Calculated properties

r2SCAN+rVV10 predicts that zircon-type HfSiO₄(110)/tetragonal TeO₂(101) has an interfacial work of separation of 0.580 J/m², a shortest distance across the interface of 2.05 Å and a potential step due to the interface dipole of 0.732 eV.